Simulation summary

With rev-vdW-DF2//r²SCAN+rVV10, we obtain for the etch step (*O)3Si(CH3) + HF(g) → (*O)2SiF(CH3) + *OH (HF breaking the Si-O back bond) on α-SiO2 (cristobalite) (101) with 4.9 surface Si-CH3 moieties per nm² (lateral cell size: 1.63 nm²) (remark: r2SCAN+rVV10 missed its lab check on barriers; a higher saddle may lie on the way; the saddle covers only a later part of the step; the saddle covers only part of the step) an activation energy of the reverse reaction of 0.28 eV.